Simulation summary

According to DFT (PBEsol), orthorhombic YInO3 has a me* of 0.38 m₀.
According to PET-OMAD-S+D3(BJ) (machine-learned potential), monoclinic Cu2ZrSe3 (C2/m, #12) has a θD^el of 257.4 K.
At the PET-OMAD-S (machine-learned potential) level, rhombohedral GaAlNAs (R3m, #160) shows a cell volume per atom of 16.3 Å³/atom.
At the HISS level, tetragonal Cs2FeF5 (P4/mmm, #123) shows a magnetic moment of 0.00 Bohr magnetons per atom.
According to GW (G0W0 from r²SCAN), trigonal Zn3Pb3Se5Te (P3m1, #156) (keeping the Zn3Hg3Se5Te lattice) has a theoretical E_gap of 0.91 eV.
At the B3LYP level, monoclinic Ag2Ga2GeO6 (C2/m, #12) shows a cell volume per atom of 13.1 Å³/atom.
At the r2SCAN meta-GGA level, rhombohedral NaInSeTe (R3m, #160) shows a me* of 0.15 m₀.
At the HSE06+D3(BJ) level, rhombohedral HfTeHBr (R3m, #160) shows a wavenumber of the lowest-lying optical phonon at the Brillouin zone centre (negative if imaginary) of 115.2 cm⁻¹.
According to HSE06 hybrid DFT, CsLaTe2 (R3m) (-2.4% uniaxial strain along [11-20]) has a cell volume per atom of 43.3 Å³/atom.
At the r2SCAN meta-GGA level, rhombohedral SiGe (R-3m, #166) (+2% equibiaxial strain in (11-20)) shows a unit cell dimension c of 39.25 Å, a mass density of 3.784 g/cm^3, an average distance from each atom to its closest neighbor of 2.418 Å, a d_min(Ge–first shell) of 2.437 Å, a distance from Ge to its farthest first-shell neighbor of 2.488 Å and a strain perpendicular to the (11-20) plane of -0.785 %.
At the HSE06 hybrid DFT level, Nb2O3 (C2/c) shows an average DOS within approximately ±0.2 eV of the Fermi level of 0.156 states/eV per atom.
According to r2SCAN meta-GGA, tetragonal ScZrZn (P4/nmm, #129) (keeping the ScZrAl lattice) has an electron-phonon resistivity at 300 K of 64.8 micro-ohm cm.